Computed values

Mo(CO)6 adsorbed on bare Cu(100) (coverage 0.99 per nm², intact) was studied in r²SCAN+rVV10 (remark: at best metastable, as a reacted form is lower in r2SCAN+rVV10), where its shortest bond from adsorbate O to surface Cu equals 2.25 Å, its shortest bond from adsorbate C to surface Cu equals 1.99 Å, its largest change in Mo-C bond length on adsorption equals 0.212 Å and its largest change in C-O bond length on adsorption equals 0.088 Å.